At the HSE06 on r2SCAN+rVV10 geometries level, La/Ta co-substituted Pca2₁ Hf0.5Zr0.5O2 (La on 3.12% of cation sites, Ta on 3.12% of cation sites) (σ = 0, one Hf15Zr15LaTaO64 SQS supercell, coherent polarization reversal with polar/spacer layer exchange) (remark: another path to the same state is lower) shows a calculated band gap (at the transition state) of 5.73 eV. At the r²SCAN level, an O atom (bonded to 1 In, 1 Ga and 1 Zn; 2.65 Å from the defect) at interstitial H (charge -1; as H on metal; nearest metals Ga at 1.8 Å, In at 2.0 Å, Zn at 2.3 Å, Ga at 2.9 Å and In at 3.2 Å) in amorphous InGaZnO4 (remark: such values missed their lab check; a learned potential made the glass; usually not the lowest form at this charge; includes a lasting rearrangement of the glass) shows a ¹⁷O quadrupolar coupling constant C_Q of 5.49 MHz and an EFG asymmetry parameter η of 0.21. According to PBEsol + Landauer transport, Ni at the symmetric tilt GB in hcp Ru with boundary plane (10-11) and tilt axis [1-210] (occupying Ru lattice sites, 2.53 solutes per nm²) (remark: the same calculation in r2SCAN missed its lab check on pure metals' clean boundaries; may not be converged) has an excess specific resistance relative to the clean boundary of 0.098 fΩ m², an AR of 0.381 fΩ m², a R̄ of 38.1 % and a ballistic Landauer conductance per unit area of 0.9998 ×10¹⁵ S/m². According to r2SCAN+rVV10//rev-vdW-DF2, the reaction Rh(acac)* → Rh* + acac* on Rh(211) (acac: acetylacetonate) (remark: this method puts whole depositions too far uphill; the slab's lower magnetic state isn't used) has a ΔE of reaction with adsorbates at infinite separation of 0.03 eV.